Simulation summary

Q: What does PET-OMat-S (machine-learned potential) give for Zr₂HfN (Immm) (+1.5% isotropic strain within the (001) plane)?
A: The mean atomic volume is 18.5 A^3/atom.

Task: estimate the PBEsol result for MgTi2B6 (P6/mmm).
Answer: bulk modulus B 224 GPa

Q: What does HSE06@PBE give for Ba2TlPCl2 (P-6m2) (+1.5% biaxial strain in the (0001) plane)?
A: The calculated E_g is 1.17 eV.

Task: estimate the PBEsol result for SnSrO₃ (Imma) (+1% isotropic strain within the (100) plane).
Answer: median optical transition energy E_med 8.095 eV, strain energy per atom 2.341 meV atom⁻¹ and mean biaxial stress (tension positive) 3.028 GPa